AlN (#186), S substituting for N at a prismatic stacking fault (PSF) on (112̄0), with a shift of 1/2[1-101], charge +1 by r2SCAN => Bader charge of S (on the site nearest the fault plane) -1.73 e, distance from S to its nearest atom (on the site nearest the fault plane) 2.177 Å, Bader charge of S (far from the fault) -1.74 e, distance from S to its nearest atom (far from the fault) 2.209 Å